Ta2LuScO8 (#3) by DFT (PBE) -> volume per atom 12.4 Å^3/atom
FeNiRbAs2 (#119) by PET-OMat-S (machine-learned potential) -> volume per atom 21.1 Å^3/atom